First-principles data

HSE06+SOC predicts that the Ge/Ge0.1875Si0.8125 heterojunction, pseudomorphic on Si0.375Ge0.625(001) has a conduction band offset ΔEc (positive if lower in Ge) of -0.560 eV, a valence band offset ΔEv (positive if lower in Ge0.1875Si0.8125) of 0.631 eV, a computed energy gap of Ge of 0.695 eV and a computed energy gap of Ge0.1875Si0.8125 of 0.766 eV.

HSE06+SOC gives In0.125Ga0.875As0.625Sb0.375/Al0.6875Ga0.3125As0.3125Sb0.6875 on InP(001) a conduction band offset ΔEc (positive if lower in In0.125Ga0.875As0.625Sb0.375) of 0.628 eV, a valence band offset ΔEv (positive if lower in Al0.6875Ga0.3125As0.3125Sb0.6875) of 0.0706 eV, a computed energy gap of In0.125Ga0.875As0.625Sb0.375 of 0.596 eV and a computed energy gap of Al0.6875Ga0.3125As0.3125Sb0.6875 of 1.29 eV.

HSE06+SOC gives the Cd0.875Zn0.125Se/Zn0.5Cd0.5Se0.75Te0.25 heterojunction, pseudomorphic on Zn0.25Cd0.75Se(001) a conduction band offset ΔEc (positive if lower in Cd0.875Zn0.125Se) of 0.326 eV, a valence band offset ΔEv (positive if lower in Zn0.5Cd0.5Se0.75Te0.25) of -0.289 eV, a computed energy gap of Cd0.875Zn0.125Se of 1.44 eV and a computed energy gap of Zn0.5Cd0.5Se0.75Te0.25 of 1.47 eV.

HSE06+SOC predicts that the Ge/Ge0.1875Si0.8125 heterojunction, pseudomorphic on Si0.75Ge0.25(001) has a conduction band offset ΔEc (positive if lower in Ge) of -0.404 eV, a valence band offset ΔEv (positive if lower in Ge0.1875Si0.8125) of 0.828 eV, a computed energy gap of Ge of 0.583 eV and a computed energy gap of Ge0.1875Si0.8125 of 1.01 eV.

HSE06+SOC predicts that the Ga0.875Al0.125N/Ga0.75In0.25N heterojunction, pseudomorphic on GaN(0001) has a conduction band offset ΔEc (positive if lower in Ga0.875Al0.125N) of -0.802 eV, a computed energy gap of Ga0.875Al0.125N of 3.47 eV and a computed energy gap of Ga0.75In0.25N of 2.30 eV.

HSE06+SOC predicts that the In0.4375Ga0.5625As0.9375Sb0.0625/Al0.5625Ga0.4375As0.375Sb0.625 heterojunction, pseudomorphic on InP(001) has a conduction band offset ΔEc (positive if lower in In0.4375Ga0.5625As0.9375Sb0.0625) of 1.03 eV, a valence band offset ΔEv (positive if lower in Al0.5625Ga0.4375As0.375Sb0.625) of -0.204 eV, a computed energy gap of In0.4375Ga0.5625As0.9375Sb0.0625 of 0.539 eV and a computed energy gap of Al0.5625Ga0.4375As0.375Sb0.625 of 1.37 eV.

HSE06+SOC gives CdSe/Cd0.125Mg0.875Se on Zn0.125Cd0.875Se(001) a conduction band offset ΔEc (positive if lower in CdSe) of 1.06 eV, a valence band offset ΔEv (positive if lower in Cd0.125Mg0.875Se) of 0.627 eV, a computed energy gap of CdSe of 1.37 eV and a computed energy gap of Cd0.125Mg0.875Se of 3.06 eV.

HSE06+SOC gives In0.1875Ga0.8125As0.625Sb0.375/Al0.625Ga0.375As0.375Sb0.625 on InP(001) a conduction band offset ΔEc (positive if lower in In0.1875Ga0.8125As0.625Sb0.375) of 0.713 eV, a valence band offset ΔEv (positive if lower in Al0.625Ga0.375As0.375Sb0.625) of 0.119 eV, a computed energy gap of In0.1875Ga0.8125As0.625Sb0.375 of 0.552 eV and a computed energy gap of Al0.625Ga0.375As0.375Sb0.625 of 1.38 eV.